HfZrO4 [Pc], Sr on Hf's site next to Ta on Hf's site, polar orthorhombic phase, Hf and Zr in alternate (001) planes, charge -2, spin 1/2, about C1 symmetry, nucleus: Ta with 7 O at 2.02 to 2.33 Å, part of the defect and with the most spin by DD-PBE0 on HSE06 geometries → ∫(ρ↑ − ρ↓) dV over the atom's Voronoi cell 0.673 electrons
monoclinic hafnium oxide [P2_1/c], copper–strontium defect pair (Cu_i–Sr_Hf), charge 0, spin 1/2, about C1 symmetry, nucleus: Cu with 4 O at 1.90 to 1.93 Å and 2 Hf at 2.55 Å, part of the defect and with the most spin by DD-PBE0 on HSE06 geometries → ∫(ρ↑ − ρ↓) dV over the atom's Voronoi cell 0.618 electrons
quartz (silica) [P3_221], hydrogen–sulfur defect pair (H_i–S_O), charge 0, spin 1/2, about C1 symmetry, nucleus: Si with 3 O at 1.60 to 1.61 Å and 1 S at 2.09 Å, 2.64 Å from the atom with the most spin by PBEsol on HSE06 geometries (remark: this charge is never the stable one) → ∫(ρ↑ − ρ↓) dV over the atom's Voronoi cell 0.004 electrons
β-silicon nitride [P6_3/m], interstitial iridium (Ir_i), charge 0, spin 1/2, about C1 symmetry, nucleus: Si with 4 N at 1.72 to 1.77 Å, 2.69 Å from the atom with the most spin by DD-PBE0 on HSE06 geometries → ∫(ρ↑ − ρ↓) dV over the atom's Voronoi cell -0.004 electrons
diamond cubic silicon [Fd-3m], tellurium–indium defect pair (Te_Si–In_Si), charge 0, spin 1/2, about C3v symmetry, nucleus: In with 3 Si at 2.50 Å and 1 Te at 2.85 Å, part of the defect, 4.35 Å from the atom with the most spin by r2SCAN on HSE06 geometries (remark: the cell is far too small for this state) → ∫(ρ↑ − ρ↓) dV over the atom's Voronoi cell 0.011 electrons
diamond-cubic Ge [Fd-3m], C on Ge's site next to S on Ge's site, at the measured lattice, charge +1, spin 1/2, about C3v symmetry, nucleus: Ge with 4 Ge at 2.45 Å, 5.76 Å from the atom with the most spin, mean of 3 alike by PBEsol on HSE06 geometries → ∫(ρ↑ − ρ↓) dV over the atom's Voronoi cell 0.013 electrons
cubic yttrium oxide, nitrogen–nitrogen defect pair (N_O–N_O), charge +3, spin 1/2, about C1 symmetry, nucleus: Y with 4 O at 2.15 to 2.19 Å and 2 N at 2.42 Å, 2.42 Å from the atom with the most spin by DD-PBE0 on HSE06 geometries → ∫(ρ↑ − ρ↓) dV over the atom's Voronoi cell 0.043 electrons
sapphire (alumina), yttrium–hafnium defect pair (Y_Al–Hf_Al), charge 0, spin 1/2, about C3 symmetry, nucleus: Y with 6 O at 2.09 to 2.28 Å, part of the defect, 2.82 Å from the atom with the most spin by r2SCAN on HSE06 geometries → ∫(ρ↑ − ρ↓) dV over the atom's Voronoi cell 0.169 electrons
periclase (magnesium oxide), magnesium-site zinc (Zn_Mg), charge +1, spin 1/2, about D2h symmetry, nucleus: Mg with 6 O at 2.07 to 2.13 Å, 2.13 Å from the atom with the most spin, mean of 4 alike by PBEsol on HSE06 geometries (remark: not a gapped ground state in this method) → ∫(ρ↑ − ρ↓) dV over the atom's Voronoi cell -0.002 electrons
hafnium silicate [I4_1/amd], lanthanum–fluorine defect pair (La_Hf–F_O), charge -1, spin 1/2, about Cs symmetry, nucleus: Si with 3 O at 1.64 to 1.65 Å and 1 F at 1.85 Å, with the most spin by HSE06 (remark: this charge is never the stable one) → ∫(ρ↑ − ρ↓) dV over the atom's Voronoi cell 0.410 electrons, s-projected spin magnetization within the atom's PAW sphere 0.067 electrons, site-projected net spin of p character (PAW sphere) 0.103 electrons, Nd↑ − Nd↓ in the atom's PAW sphere 0.037 electrons
zinc blende gallium phosphide, tellurium–silicon defect pair (Te_P–Si_Ga), charge +1, spin 1/2, about C3v symmetry, nucleus: Ga with 4 P at 2.35 to 2.37 Å, 3.35 Å from the atom with the most spin, mean of 3 alike by DD-PBE0 on HSE06 geometries (remark: this charge is never the stable one) → ∫(ρ↑ − ρ↓) dV over the atom's Voronoi cell 0.023 electrons
4H-SiC [P63mc], Pt on Si's site, 4H polytype, charge -2, spin 1, on the hexagonal site of Si, about C3v symmetry, nucleus: C with 4 Si at 1.86 to 1.90 Å, 4.78 Å from the atom with the most spin, mean of 3 alike by r2SCAN on HSE06 geometries (remark: the ground state is unsure) → ∫(ρ↑ − ρ↓) dV over the atom's Voronoi cell 0.004 electrons
zinc-blende GaAs [F-43m], B on Ga's site next to O on As's site, charge 0, spin 1/2, about C3v symmetry, nucleus: Ga with 4 As at 2.44 to 2.49 Å, 3.9 Å from the atom with the most spin, mean of 6 alike by r2SCAN on HSE06 geometries (remark: this charge is never the stable one) → ∫(ρ↑ − ρ↓) dV over the atom's Voronoi cell 0.007 electrons
rutile tin dioxide, gallium–gallium defect pair (Ga_Sn–Ga_Sn), charge -1, spin 1/2, about Cs symmetry, nucleus: Sn with 6 O at 2.05 to 2.09 Å, 3.76 Å from the atom with the most spin by DD-PBE0 on HSE06 geometries → ∫(ρ↑ − ρ↓) dV over the atom's Voronoi cell 0.000 electrons
monoclinic zirconia, tantalum–aluminum defect pair (Ta_Zr–Al_Zr), charge -1, spin 1/2, about C1 symmetry, nucleus: Zr with 7 O at 2.06 to 2.34 Å, 3.24 Å from the atom with the most spin by PBEsol on HSE06 geometries → ∫(ρ↑ − ρ↓) dV over the atom's Voronoi cell 0.099 electrons
ZrSiO4 [I41/amd], vacancy of O next to a vacancy of O, charge -1, spin 1/2, about C2 symmetry, nucleus: Si with 3 O at 1.68 to 1.69 Å, 3.32 Å from the atom with the most spin, mean of 2 alike by PBEsol on HSE06 geometries (remark: this charge is never the stable one) → ∫(ρ↑ − ρ↓) dV over the atom's Voronoi cell 0.021 electrons
hexagonal lanthanum oxide, vacancy–silicon defect pair (V_O–Si_La), charge +2, spin 1/2, on the O site with 6 La at a mean 2.73 Å, about Cs symmetry, nucleus: La with 6 O at 2.35 to 2.71 Å, with the most spin by PBEsol on HSE06 geometries → ∫(ρ↑ − ρ↓) dV over the atom's Voronoi cell 0.187 electrons
ZB indium phosphide, antisite indium on the phosphorus sublattice (In_P), charge -1, spin 1/2, about Cs symmetry, nucleus: In with 3 P at 2.56 to 2.61 Å and 1 In at 2.65 Å, 2.65 Å from the atom with the most spin, mean of 2 alike by DD-PBE0 on HSE06 geometries → ∫(ρ↑ − ρ↓) dV over the atom's Voronoi cell 0.038 electrons
zinc blende Si0.5Ge0.5 [F-43m], silicon-site silver (Ag_Si), an ordered alloy, charge -1, spin 1, about C3v symmetry, nucleus: Ge with 3 Si at 2.36 to 2.39 Å and 1 Ag at 2.50 Å, 2.5 Å from the atom with the most spin, mean of 3 alike by HSE06 (remark: the ground state is unsure) → ∫(ρ↑ − ρ↓) dV over the atom's Voronoi cell 0.269 electrons, s-projected spin magnetization within the atom's PAW sphere 0.021 electrons, site-projected net spin of p character (PAW sphere) 0.139 electrons, Nd↑ − Nd↓ in the atom's PAW sphere 0.002 electrons